Relaxed structures from a DFT study of a free-standing (111) film of 5 cation layers cut from cubic (fluorite, Fm-3m) CeO2; with 3 × (O replaced by 2 F) on each face per 51 Å² cell

They can include metastable forms, forms that only their symmetry keeps from distorting, and reference structures, such as a clean host or a free molecule. Many lattices were held, and may come from another functional. Learned potentials proposed many of the starting structures, and made any amorphous part.

A film (20 Ce, 12 F and 34 O atoms), relaxed in r2SCAN+rVV10:
66
Lattice="7.6747 0 0 3.8374 6.6465 0 0 0 29.3" pbc="T T F"
F 4.43 2.541 6.994
F 7.078 2.541 6.993
F 5.754 4.793 7.016
F 7.725 6.581 7.441
F 11.46 6.581 7.445
O 9.592 3.373 7.802
Ce 3.848 4.354 8.335
Ce 7.662 4.354 8.333
Ce 1.918 1.144 8.405
Ce 5.755 1.162 8.389
O 9.593 5.671 9.035
O 3.728 1.971 9.272
O 7.782 1.97 9.27
F 5.755 3.344 9.257
O 5.754 5.809 9.256
O 3.764 4.419 10.602
O 7.746 4.42 10.597
O 5.754 1.083 10.74
O 1.919 1.15 10.893
Ce 3.833 2.203 11.54
Ce 7.677 2.203 11.534
Ce 9.593 5.541 11.478
Ce 5.754 5.555 11.503
O 5.76 3.361 12.286
O 9.587 3.373 12.327
O 3.829 6.6 12.288
O 7.68 6.594 12.291
O 3.847 2.205 13.855
O 7.663 2.196 13.862
O 5.747 5.546 13.875
O 9.601 5.56 13.878
Ce 9.584 3.331 14.649
Ce 3.836 6.641 14.65
Ce 7.674 6.632 14.65
Ce 5.763 3.332 14.651
O 1.926 1.118 15.432
O 5.748 1.107 15.449
O 3.826 4.421 15.437
O 7.684 4.43 15.41
O 0.03 0.011 17.011
O 9.546 3.314 17.012
O 5.801 3.355 16.976
O 7.639 6.607 17.009
Ce 1.934 1.117 17.79
Ce 5.744 1.106 17.763
Ce 3.829 4.421 17.765
Ce 7.676 4.432 17.826
O 3.873 2.235 18.4
O 9.572 5.527 18.567
O 7.629 2.27 18.697
O 5.782 5.472 18.703
F 0.018 0.01 20.045
O 5.489 1.082 20.029
O 2.152 1.246 20.041
O 3.681 4.213 20.03
O 7.789 4.494 20.265
Ce 3.867 2.232 20.897
Ce 9.641 5.566 20.911
Ce 7.614 2.167 20.965
Ce 5.683 5.51 20.966
O 5.799 3.348 21.499
F 9.51 3.336 21.86
F 7.644 6.568 21.858
F 1.276 0.736 22.283
F 6.336 0.756 22.306
F 3.823 5.11 22.307

A film (20 Ce, 12 F and 34 O atoms), relaxed in r2SCAN+rVV10:
66
Lattice="7.6747 0 0 3.8374 6.6465 0 0 0 29.4" pbc="T T F"
F 7.237 2.517 6.996
F 5.798 5.01 6.996
F 4.387 2.533 7.073
F 9.622 3.385 7.549
F 7.742 6.642 7.549
O 11.401 6.583 7.624
Ce 1.721 0.994 8.029
Ce 5.832 1.204 8.408
Ce 3.958 4.45 8.408
Ce 7.581 4.378 8.483
O 5.75 3.32 9.102
O 9.515 5.494 9.124
F 3.454 1.995 9.323
O 8.021 2.027 9.321
O 5.765 5.934 9.321
O 5.743 1.094 10.682
O 3.818 4.427 10.682
O 7.663 4.425 10.742
O 1.943 1.122 11.287
Ce 9.588 5.537 11.522
Ce 7.694 2.196 11.616
Ce 5.748 5.567 11.616
Ce 3.826 2.21 11.681
O 5.738 3.314 12.391
O 9.602 3.426 12.4
O 7.768 6.604 12.4
O 11.427 6.598 12.373
O 7.681 2.203 13.941
O 5.748 5.551 13.94
O 3.828 2.211 13.955
O 9.604 5.545 14.024
Ce 9.581 3.34 14.745
Ce 7.682 6.628 14.745
Ce 11.503 6.642 14.739
Ce 5.766 3.33 14.75
O 1.922 1.11 15.533
O 5.75 1.122 15.535
O 3.846 4.42 15.535
O 7.666 4.426 15.508
O 0.02 0.012 17.105
O 5.801 3.35 17.081
O 9.545 3.321 17.102
O 7.648 6.607 17.102
Ce 1.932 1.116 17.882
Ce 5.744 1.107 17.86
Ce 3.83 4.422 17.86
Ce 7.675 4.432 17.926
O 3.869 2.234 18.496
O 9.571 5.526 18.67
O 7.632 2.269 18.794
O 5.781 5.476 18.794
F 0.016 0.01 20.143
O 5.49 1.085 20.126
O 2.152 1.243 20.136
O 3.684 4.213 20.126
O 7.783 4.494 20.361
Ce 3.864 2.231 20.993
Ce 9.64 5.566 21.007
Ce 7.611 2.167 21.063
Ce 5.681 5.509 21.063
O 5.796 3.347 21.6
F 9.508 3.336 21.954
F 7.643 6.567 21.954
F 1.274 0.736 22.379
F 6.334 0.754 22.404
F 3.82 5.109 22.404

A film (20 Ce, 12 F and 34 O atoms), relaxed in r2SCAN+rVV10:
66
Lattice="7.6747 0 0 3.8374 6.6465 0 0 0 29.5" pbc="T T F"
F 3.875 1.689 7.003
F 9.15 5.838 7.002
F 6.303 5.856 7.08
F 7.701 0.057 7.552
F 5.821 3.319 7.559
O 9.476 3.258 7.64
Ce 3.637 4.315 8.041
Ce 2.036 1.125 8.415
Ce 7.747 4.528 8.412
Ce 5.659 1.052 8.491
O 7.588 2.157 9.13
O 7.664 6.643 9.109
O 3.846 2.609 9.33
F 5.367 5.322 9.33
O 9.94 5.357 9.328
O 1.9 1.107 10.69
O 7.659 4.412 10.676
O 5.735 1.102 10.757
O 3.855 4.437 11.296
Ce 7.665 2.209 11.52
Ce 3.825 2.239 11.632
Ce 9.609 5.518 11.623
Ce 5.738 5.53 11.683
O 7.686 0.1 12.394
O 5.858 3.292 12.409
O 9.492 3.277 12.387
O 7.646 6.618 12.401
O 3.834 2.22 13.936
O 9.618 5.545 13.945
O 7.67 2.189 14.035
O 5.718 5.542 13.967
Ce 7.665 0.016 14.747
Ce 9.56 3.319 14.744
Ce 5.779 3.314 14.75
Ce 7.672 6.631 14.759
O 3.827 4.409 15.542
O 7.672 4.452 15.462
O 1.945 1.103 15.556
O 5.72 1.1 15.558
O 5.84 3.378 17.091
O 9.498 3.377 17.092
O 7.669 6.543 17.128
O 3.831 6.627 17.099
Ce 3.83 4.414 17.809
Ce 1.941 1.112 17.877
Ce 5.722 1.111 17.881
Ce 7.669 4.422 17.977
O 3.832 2.242 18.205
O 7.668 2.198 18.756
O 5.753 5.515 18.811
O 9.585 5.516 18.811
O 2.25 1.308 20.172
O 5.412 1.307 20.173
F 3.83 3.985 20.169
O 7.67 4.34 20.37
O 3.831 6.636 20.393
Ce 7.669 2.104 21.012
Ce 5.705 5.65 21.085
Ce 9.632 5.649 21.086
Ce 3.831 1.984 21.464
F 5.788 3.375 21.941
F 9.549 3.375 21.944
O 7.668 6.515 21.871
F 3.831 5.062 22.42
F 1.433 0.877 22.498
F 6.229 0.878 22.498

A film (20 Ce, 12 F and 34 O atoms), relaxed in r2SCAN+rVV10:
66
Lattice="7.6747 0 0 3.8374 6.6465 0 0 0 30.2" pbc="T T F"
F 3.822 1.541 6.997
F 6.335 5.895 6.996
F 8.949 5.913 7.021
F 7.643 0.082 7.45
F 9.51 3.314 7.446
O 5.799 3.302 7.803
Ce 5.683 1.141 8.34
Ce 7.613 4.483 8.338
Ce 1.966 1.084 8.394
Ce 3.867 4.417 8.407
O 7.789 2.155 9.041
O 3.681 2.437 9.275
O 9.827 5.402 9.264
O 5.49 5.568 9.274
F 7.692 6.64 9.259
O 5.782 1.179 10.602
O 7.627 4.379 10.607
O 1.898 1.122 10.74
O 3.875 4.414 10.903
Ce 3.828 2.23 11.543
Ce 7.678 2.219 11.482
Ce 5.745 5.544 11.541
Ce 9.608 5.531 11.513
O 7.638 0.04 12.295
O 5.801 3.295 12.335
O 9.546 3.338 12.293
O 7.706 6.636 12.292
O 3.817 2.226 13.869
O 7.696 2.217 13.898
O 5.749 5.55 13.859
O 9.601 5.53 13.873
Ce 3.841 0.005 14.651
Ce 7.671 0.014 14.651
Ce 5.764 3.322 14.659
Ce 9.585 3.321 14.669
O 5.748 1.109 15.411
O 7.671 4.451 15.447
O 1.928 1.09 15.461
O 3.841 4.442 15.454
O 3.855 0.035 17
O 7.659 0.041 16.996
O 1.913 3.282 17.011
O 5.762 3.304 17.003
Ce 1.92 1.096 17.807
Ce 5.756 1.087 17.777
Ce 3.854 4.461 17.785
Ce 7.66 4.461 17.791
O 5.755 5.594 18.426
O 9.595 5.527 18.533
O 3.896 2.195 18.64
O 7.617 2.193 18.645
F 1.919 3.259 19.95
O 5.755 0.93 20.142
O 3.935 4.675 20.082
O 7.578 4.676 20.084
O 1.92 0.927 20.406
Ce 3.899 2.207 20.87
Ce 7.614 2.207 20.871
Ce 9.595 5.382 20.879
Ce 5.757 5.468 21.175
O 5.757 3.169 21.439
F 4.035 0.065 21.895
F 7.479 0.064 21.895
F 3.159 3.722 22.293
F 8.355 3.722 22.293
F 5.758 5.561 23.204
